First-principles data

DFT-HSE06 gives the N-Sn pair (N_O–Sn_Ga) in monoclinic InGaZnO4 (space group No. 10) (ordered cation distribution, stable (not metastable) configuration for each charge state) (remark: not checked against measurements) a relaxation volume (charge 0) of 9.5 Å³, a slope of the formation energy with tensile biaxial strain in the (001) plane (charge 0) of -32 meV/% and a slope of the formation energy with tensile strain under uniaxial stress along [100] (charge 0) of -4 meV/%.